Calculated properties

According to DFT (r2SCAN), a free-standing 0.75 nm thick (100) film of RuAl (Pm-3m) (5 atomic layers, both faces Al-terminated, with 5.6 N atoms/nm² adsorbed in an ordered layer on the top face, 300 K, current along [011]) (remark: not checked against measurements; the adsorbed layer is unstable against desorbing as molecules) has a conductance per unit width in the ballistic limit of 6.96 G₀/nm, a specific ballistic conductance G$_b$/A of 0.724 ×10¹⁵ S/m², a ballistic conductance per unit area normalised by its bulk value of 0.532, a ratio of electrical conductivity to that of the bulk for a common constant relaxation time of 0.539 and a ballistic conductance normalised by that of the bare film for the same transport direction of 1.52.
At the DFT-PBEsol level, wurtzite GaN with Y on 4.17% of the cation sites (stress-free, one quasi-random Ga46Y2N48 cell, uniform polarization reversal through the layered hexagonal structure) (remark: not checked against measurements) shows a polarization switching barrier of 431.1 meV per formula unit and a reaction energy of polarization switching, E$_{final}$ − E$_{initial}$, without dopant rearrangement of 0.0 meV per formula unit.
According to ωB97M-V//r²SCAN+rVV10 with a CCSD(T) cluster correction, the etch step (*O)2(*S)SiF + HF(g) + H2O(g) → (*O)(*S)SiF2 + *OH + H2O(g) (HF breaking the Si-O back bond, with H2O as the proton's relay; S in place of one of the site's O neighbours) on α-cristobalite SiO$_2$(101) with a single-silanol density of 4.9 × 10^14 cm⁻² (1.63 nm² cell) (remark: not checked against measurements) has a total adsorption energy of both molecules before reaction, negative if bound of -1.07 eV, a ΔE$_{rxn}$ (separated reactants → separated products) of 0.17 eV and a ΔE from separated reactants to adsorbed products, prior to desorption of -0.20 eV.
According to RPBE//rev-vdW-DF2, Ti(CH$_3$)Cl$_3$ on N/Ti-terminated TiN(100) (remark: the same calculation in rev-vdW-DF2 missed its lab check) has a surface binding energy of the adsorbate, E$_b$ (negative if bound) of -1.63 eV and a ΔE$_{form}$ (ref. Ti(s), CH$_4$(g), HCl(g), H$_2$(g)) of -4.45 eV.
According to non-spin-polarized r²SCAN+rVV10//rev-vdW-DF2, SiH$_2$F* → SiH$_2$* + F* on W(110) (remark: the same calculation in rev-vdW-DF2 missed its lab check; these minima needn't be the lowest) has an E$_a$ (forward, from the last local minimum before the TS) of 0.203 eV and an intrinsic reverse barrier from the local minimum adjoining the transition state on the product side of 0.291 eV.
According to HSE06 ΔSCF on r²SCAN+rVV10 geometries, a surface Al atom (bonded to 5 O; 0.7 Å below the adsorbate-free surface's top heavy atom) beside reacted AlMe3 (split into CH3Al (on O) and 2 × CH3 (on Al)) on clean α-Al$_2$O$_3$(0001) (coverage 0.73 per nm²) (remark: its lab check passed, but had no case like this; other products may be lower) has an Al 2p3/2 chemical shift referenced to the substrate's own Al 2p3/2 line of 0.03 eV.
According to rev-vdW-DF2//r²SCAN+rVV10, the reaction Ga(hfac)* + Cl* + Hhfac(g) → Ga(hfac)2* + HCl(g) at a top Ga atom (originally bonded to 3 N and 2 Cl) on GaN(0001), with three Cl for every four top Ga atoms (1.05 nm² cell) (remark: not checked against measurements; a state may be metastable; crowded by its periodic images; the polar slab has an unscreened field) has a ligand-uptake reaction energy of 2.69 eV.
According to ωB97X-D3(BJ), gaseous Si(SH)4 (name: tetrakis(sulfanyl)silane) has a distance from the silicon centre to a ligand sulfur atom of 2.116 angstrom, a smallest angle subtended at silicon by two bonded sulfur atoms of 107 degrees and a widest S–Si–S angle of 116 degrees.